According to DFT-PBE, a neutral yttrium vacancy defect (VY) in EuY2Se4 [I-42d] (28-atom cell) has an average nearest-neighbor outward relaxation at the defect site of 0.120 Å and a largest displacement magnitude among host-lattice atoms of 0.159 Å. According to r2SCAN+D3(BJ), a neutral tellurium-on-selenium antisite (TeSe) (site 1 of 4) in Mo4S3Se4Te [Pm] (24-atom cell) has an average nearest-neighbor outward relaxation at the defect site of 0.036 Å and a largest displacement magnitude among host-lattice atoms of 0.053 Å.